{"compound": "CoAgAl₂", "space_group": "P4/mmm", "system": "at 6 GPa", "method": "GGA-PBE", "density of states N(E) averaged over approximately EF ± 0.2 eV [states/eV per atom]": 0.339, "average Fermi velocity [10⁵ m/s]": 6.361, "electron spin polarization in an energy window around EF [%]": 9.84, "maximum site-projected spin moment [μ_B]": 0.486}